Calculated properties

rhombohedral MoS2, Pb atom occupying a Mo lattice site | r2SCAN+rVV10 (remark: this charge state isn't settled) | QTAIM charge of the Pb atom with the defect in the 0 charge state: 1.15 e